Computed values

bare monoclinic-phase HfO2 (001) substrate, F atom (in C5HF6O2; bonded to C; F-C 1.32 Å; one of 2 alike) of reacted hexafluoroacetylacetone (enol) (split into C5HF6O2 (on Hf and O) and H (on O)), at a coverage of 0.95/nm²
functional: r2SCAN on r2SCAN+rVV10 geometries
remark: the surface is metastable, as it has a lower form; other products may be lower
ground-state q_Bader(F): -0.67 e
Bader charge on F in the core-hole state, including the charge of the hole: 0.06 e
ΔN_Bader of the adsorbate (core-hole state minus ground state, overestimates charge transfer): 0.18
CLS_max − CLS_min for F 1s over like atoms (initial state): 0.10 eV

α-cristobalite SiO2(101) surface with 4.9 single silanol groups per nm², band of the Si-O stretch of OH bonded to Si (mixed with the motion of the slab's own bonds; the lower in wavenumber of 2 such; one mode per cell) at the reacting site before the step O-HfCl3* + HCOOH → O-HfCl2(O2CH)* + HCl (earlier: HfCl4 binds at O-H and loses Cl as HCl), simulation cell of 1.6 nm²
functional: PBEsol
remark: such values missed their lab check in r2SCAN+rVV10
ω_harm: 911 1/cm

InGaZnO4 quenched into the amorphous state at 3 K ps⁻¹, H atom (neighbours Zn at 1.65 Å (which has 4 O), Ga at 1.65 Å (2 O); nearest O at 2.58 and 2.60 Å) at an O vacancy with one H 2.3 Å away (charge -1; as H on metal; the missing O was bonded to 2 In and 1 Ga; the metals nearest to the vacant site are Ga at 1.4 Å, In at 1.8 Å, In at 2.2 Å, Ga at 3.3 Å and Zn at 3.5 Å)
functional: r2SCAN
remark: such values missed their lab check, which had only other elements; a learned potential made the glass; metals trap two of the electrons, and in HSE06 such forms are almost never as stable as charge +1
quadrupolar coupling C_Q(²H): 0.101 MHz
EFG asymmetry parameter η: 0.10

Si(110) with all other surface sites terminated by H, reaction SnH3* + H* → SnH2* + H2(g) (elimination from an adsorbed fragment; the group's H leaves with the other site's H) at two bonded surface atoms (Si-SnH3 and Si-H), simulation cell of area 1.25 nm²
functional: HSE06-D3(BJ)//r2SCAN+rVV10
remark: not checked against measurements; the path's product lies well above the lowest
reaction energy to the separated products: 1.99 eV
energy of reaction to the adsorbed products, without desorption: 1.85 eV
gaseous product desorption energy: 0.14 eV

reaction Rh(acac)(cod)* → Rh(cod)* + acac* on Rh(111) precovered with 5.7 NH per nm², 1.57 nm² cell, acac: acetylacetonate, cod: 1,5-cyclooctadiene
functional: rev-vdW-DF2
remark: this method missed its lab check on clean surfaces' barriers; any barrier to entering the layer is left out
transition-state level on the energy profile, with the gas-phase reactant as zero: -0.22 eV

pristine AlN(10-10), adsorbed product of the step Ti(NMe2)4 → Ti(NMe2)3* + NMe2*, at a coverage of 1.08/nm²
functional: r2SCAN on r2SCAN+rVV10 geometries
remark: the product may have lower forms
adsorption-induced vacuum level shift ΔE_vac (relative to the surface without adsorbate): -1.14 eV

NH2 on Ru(10-15) in the presence of preadsorbed acac (1.8 ligands/nm²), 1.69 nm² cell, acac: acetylacetonate
functional: rev-vdW-DF2
d_min(N–Ru), adsorbate N to surface Ru: 2.07 angstrom
longest N-H bond length in the adsorbate: 1.03 angstrom

alpha-Al2O3, calcium incorporated on the aluminum sublattice paired with an oxygen vacancy (Ca_{Al}–V_{O}), charge 0, spin 1/2, about C1 symmetry, nucleus: O with 4 Al at 1.91 to 1.97 Å, 4.22 Å from the atom with the most spin
functional: HSE06
smallest-magnitude principal value of the ¹⁷O hyperfine tensor: -22.9 MHz
¹⁷O principal hyperfine coupling constant (middle by magnitude): -23.0 MHz
¹⁷O HFC principal value A_ii (greatest in magnitude): -35.7 MHz
core-polarization contribution to the ¹⁷O isotropic hyperfine coupling constant: 2.85 MHz